First-principles data

Compound; System; Functional; Remark; Result
biaxially strained (−3.0%) clean Ge(001)-(2×1); neutral Te atom on Ge's site, surface supercell of 1.20 nm²; rev-vdW-DF2//r2SCAN+rVV10; "r2SCAN+rVV10 missed its lab check; may include the trapping of the dopant's carrier"; "segregation energy from the ninth atomic layer to the second atomic layer (negative if favourable) -1.80 eV; segregation energy from the ninth atomic layer to the third atomic layer (under a dimer row) (negative if favourable) -1.27 eV; segregation energy from the ninth atomic layer to the fourth atomic layer (between the dimer rows) (negative if favourable) -0.70 eV; segregation energy from the ninth atomic layer to the sixth atomic layer (negative if favourable) -0.29 eV"
clean Si(001)-2×1, strained by +3.0% in its plane; neutral Ge atom on Si's site, 2.51 nm² cell; HSE06-D3(BJ)//r2SCAN+rVV10; r2SCAN+rVV10 missed its lab check; segregation energy from the ninth atomic layer to the second atomic layer (negative if favourable) 0.00 eV
biaxially strained (+3.0%) clean Si(001)-(2×1); neutral Bi atom on Si's site, surface supercell of 2.51 nm²; HSE06-D3(BJ)//r2SCAN+rVV10; "r2SCAN+rVV10 missed its lab check; a bare dimer is flat rather than buckled in some state; its electronic state is in doubt; on this stretched face a flat dimer may be lower; the reference has a trapped carrier, so it depends on that one's depth"; "segregation energy from the ninth atomic layer to the second atomic layer (negative if favourable) -0.54 eV; segregation energy from the ninth atomic layer to the third atomic layer (between the dimer rows) (negative if favourable) -0.45 eV; segregation energy from the ninth atomic layer to the fourth atomic layer (between the dimer rows) (negative if favourable) -0.41 eV; segregation energy from the ninth atomic layer to the sixth atomic layer (negative if favourable) -0.15 eV"